Calculated properties

Task: estimate the DFT (PBEsol) result for ZrGeO4 (zirconium orthogermanate) (Cmmm) (1.5 GPa).
Answer: unit-cell parameter a 6.521 Å, unit-cell edge length b 6.660 Å, c 3.055 Å, ρ_calc 5.702 g/cm^3, mean nearest-neighbor separation 1.937 Å and shortest Zr nearest-neighbour distance 2.056 Å

Task: estimate the DFT (PBE) result for N4Si2Zr (Pm) (-3.6% [010] uniaxial strain).
Answer: unit-cell parameter a 7.901 Å, unit-cell edge length b 2.976 Å, c 7.900 Å, ρ_calc 3.973 g/cm^3, mean nearest-neighbor separation 1.795 Å and shortest Zr nearest-neighbour distance 1.945 Å

Task: estimate the DFT (PBE) result for Co4Ge6Zr3 (I4/mmm).
Answer: unit-cell parameter a 3.816 Å and c 27.98 Å

Task: estimate the DFT (PBE) result for K7Sb4V (Pmn2_1).
Answer: unit-cell parameter a 10.92 Å, unit-cell edge length b 9.664 Å and c 8.831 Å